Calculated properties

RPBE on r2SCAN+rVV10 geometries predicts that one Zr atom on a free-standing octahedral (1T) SnS₂ monolayer missing one S atom from the upper face and a nearest S atom from the lower face (remark: not checked against measurements; a trap on the path costs more to leave) has a barrier to pass through the sheet from where it lands of 1.34 eV.
r2SCAN+rVV10 predicts that one Ca atom on a free-standing octahedral (1T) HfS₂ monolayer missing one S atom from the upper face and a nearest S atom from the lower face (remark: not checked against measurements) has a barrier to pass through the sheet from where it lands of 2.17 eV.
HSE06+rVV10 on r2SCAN+rVV10 geometries gives single Pb atom on a suspended 1T-PtSe₂ monolayer containing a single Pt vacancy (remark: not checked against measurements; the atom pulls one of the sheet's from its place; leaving the opening costs more) a barrier to pass through the sheet from where it lands (from above) of 1.27 eV and a barrier to pass through the sheet from where it lands (from below) of 1.22 eV.
HSE06+rVV10 on r2SCAN+rVV10 geometries predicts that isolated Ga atom on substrate-free 1H-WSe₂ single layer with a same-side Se vacancy pair on nearest-neighbour sites of the upper face (remark: not checked against measurements) has a barrier to pass through the sheet from where it lands (from above) of 3.71 eV and a barrier to pass through the sheet from where it lands (from below) of 2.72 eV.
RPBE on r2SCAN+rVV10 geometries gives single Cs atom on freestanding monolayer 1H-MoTe₂ with an O_Te substitutional defect in the upper face (remark: not checked against measurements) a barrier to pass through the sheet from where it lands (from above) of 6.88 eV and a barrier to pass through the sheet from where it lands (from below) of 6.44 eV.
r2SCAN+rVV10 gives one Pd adatom on free-standing monolayer 1H-MoS₂ with two S vacancies, one per face at the closest possible separation, under 4% biaxial tensile strain (remark: not checked against measurements; assumes that the spin changes freely; leaving the opening costs more) a barrier to pass through the sheet from where it lands of 1.23 eV.
RPBE on r2SCAN+rVV10 geometries gives single Cs atom on a suspended 1T-PtSe₂ monolayer containing a single Pt vacancy (remark: not checked against measurements) a barrier to pass through the sheet from where it lands (from above) of 2.28 eV and a barrier to pass through the sheet from where it lands (from below) of 2.43 eV.
RPBE on r2SCAN+rVV10 geometries predicts that a single Cs atom adsorbed on a free-standing 1H-MoS₂ monolayer containing one substitutional Nb at one Mo site (remark: not checked against measurements) has a barrier to pass through the sheet from where it lands of 15.65 eV.
rev-vdW-DF2 on r2SCAN+rVV10 geometries predicts that one Zr atom on free-standing monolayer 1H-MoSe2 with a vacancy of one Mo and three of its Se neighbours (cut from the upper face) (remark: not checked against measurements; leaving the opening costs more) has a barrier to pass through the sheet from where it lands (from above) of 1.28 eV and a barrier to pass through the sheet from where it lands (from below) of 1.28 eV.
RPBE-D3(0) on r2SCAN+rVV10 geometries gives one Br atom on free-standing graphene with a Stone-Wales defect (remark: r2SCAN+rVV10 missed the one such barrier measured; bonds of the sheet break open; the atom probably desorbs more easily than it passes; partly strain, at r2SCAN+rVV10's lattice constant) a barrier to pass through the sheet from where it lands of 7.56 eV.
r2SCAN+rVV10 gives one Pb atom on free-standing monolayer h-BN with a four-atom hole (one N and its three neighbours) whose 6 rim atoms each carry one H (remark: not checked against measurements; assumes that the spin changes freely) a barrier to pass through the sheet from where it lands of 1.97 eV.
HSE06-D3(BJ) on r2SCAN+rVV10 geometries gives one H atom on free-standing monolayer 1H-WS2 with two S vacancies, one in each face and as close as they can be (remark: r2SCAN+rVV10 missed the one such barrier measured; only between two bound sites, not for getting free; leaving the opening costs more; partly strain, at r2SCAN+rVV10's lattice constant) a barrier to pass through the sheet from where it lands of 0.58 eV.